1. PtLi₂Rb₂O₄ in #12: GGA-PBEsol formation energy -1.35 eV per atom
2. CoLaSi in #129: SOGGA formation energy -0.76 eV per atom
3. Cd2Zn2Se3Te in C2: WC (remark: doubtful: it includes the strain energy of another functional's geometry) formation energy -0.54 eV per atom
4. PdSrO₃ in #182: r2SCAN+D3(BJ) formation energy -1.65 eV per atom
5. Al₂Te₂BrI in #8: PBEsol+D3(BJ) (remark: doubtful: it includes the strain energy of another functional's geometry) formation energy -0.67 eV per atom
6. In₄GeP₂S in #121: BLYP (remark: doubtful: it includes the strain energy of another functional's geometry) formation energy -0.27 eV per atom
7. Pb₄Se₅S₃ in #8: r²SCAN formation energy -0.11 eV per atom
8. CuPdLa₂ in #38: MACE-MPA-0 (machine-learned potential) formation energy -0.50 eV per atom
9. Ba₃Se₂Te in #164: r²SCAN formation energy -2.29 eV per atom
10. GaZn₂Ag in #160: SOGGA formation energy -0.02 eV per atom
11. GaI2 in C2/m: rVV10 formation energy -0.76 eV per atom
12. HfWS₄ in #187: r2SCAN+D3(BJ) formation energy -1.24 eV per atom
13. TiTaN in #129: GGA-PBEsol formation energy -0.90 eV per atom
14. Cs2SrCaI2Br4 in I4/mmm: GGA-PBEsol formation energy -2.02 eV per atom
15. LaZnSi in I41md: MACE-MPA-0 (machine-learned potential) formation energy -0.66 eV per atom
16. MgCd₅SSe₅ in #146: PET-MAD-S 1.6 (machine-learned potential) formation energy -0.89 eV per atom
17. Mg2AgInSe4 in I-42m: PET-OMat-S (machine-learned potential) formation energy -0.83 eV per atom
18. Al₃PdFe₂ in #164: MS-B86bl formation energy -0.55 eV per atom
19. ZrNbCN in #160: rVV10 formation energy -1.12 eV per atom
20. CuPt₆Mg in #225: GGA-PBEsol formation energy -0.33 eV per atom
21. ReWCr10 in C2/m: GGA-PBEsol (remark: doubtful: it relaxed to a cell whose proportions differ from the given one's by over 8%) formation energy 0.04 eV per atom
22. Mn₂AsPSe₈ in #2: HSE (remark: doubtful: it includes the strain energy of another functional's geometry) formation energy -0.22 eV per atom
23. GaIn₃SbAs₃ in #160: r2SCAN+D3(BJ)-ATM formation energy -0.34 eV per atom
24. Mg2PbSiP4 in I-4: rVV10 formation energy -0.30 eV per atom